Calculated properties

[HSE03] Hf2S2SeTe, nanosheet: ionization energy = 5.18 eV
[DFT-r2SCAN] ordered Sn0.5Ge0.5O2(001) slab [P-42_1m], 6.1 Å thick: ionization energy = 8.29 eV
[DFT-PBE] In5P2As2Sb [Imm2], (100) surface, 4.4 Å film: ionization energy = 5.16 eV
[DFT (LDA)] wurtzite ZnSe(10-10) slab [P6_3mc], 6.9 Å thick: ionization energy = 5.87 eV; vs measured: ZnSe (F-43m): ionisation energy = 6.7 eV (approximate)
[DFT-PBE] ZnCdMg2O4(110) slab [P4mm], 8.8 Å thick: ionization energy = 4.65 eV
[DFT-PBE] diamond cubic Si(001) slab [Fd-3m], 8.2 Å layer with hydrogen surface passivation: ionization energy = 5.16 eV
[PBE+D3(BJ)] WMoS4 [Cm], sheet, 2 layers (remark: doubtful): ionization energy = 5.26 eV
[DFT (LDA)] monoclinic GaTe, nanosheet, 1L: ionization energy = 5.04 eV; vs measured: GaTe (C2/m): ionisation energy = 4.95 eV
[PBE+D3(BJ)] InGaS2 [R3m], sheet, 2 layers (remark: doubtful): ionization energy = 6.34 eV
[DFT-HSE06] GaIn2Sc3N6(010) slab [C2/m], 14.4 Å thick: ionization energy = 4.50 eV
[DFT-PBE] InTe, nanosheet: ionization energy = 5.46 eV
[WC] Pt2Zr2SeS7, nanosheet (remark: doubtful): ionization energy = 6.22 eV
[HSE06@PBE] ordered Ge0.5Si0.5O2(100) slab [Pmn2_1], 4.2 Å thick: ionization energy = 8.56 eV
[RPBE] GaInTe5(100) slab [I-4], 11.9 Å thick: ionization energy = 5.26 eV
[HSE06@PBE] ZnCdMgO3(11-20) slab [P3m1], 6.7 Å thick: ionization energy = 6.89 eV
[HSE06@PBE] InSe [R3m], nanosheet, 1L: ionization energy = 6.45 eV